DFT results

| formula | space group | system | method | remark | result |
|---|---|---|---|---|---|
| lithium metaarsenite | No. 166 | - | GGA-PBE | without LO-TO splitting | top zone-centre optical mode 457 cm^-1 |
| VSeTe | No. 187 | ordering with P6̄m2 symmetry, 5% of pairs unlike | PBE+D3(BJ) | - | atomic volume 21.6 Å3/atom |
| TiCr₃O₆ | No. 146 | - | PET-OMat-S (machine-learned potential) | - | atomic volume 10.5 Å3/atom |
| TiSnTe₄ | No. 156 | - | DFT-LDA | - | near-Fermi-level density of states (DOS, window half-width ≈ 0.2 eV) 0.617 states/eV per atom |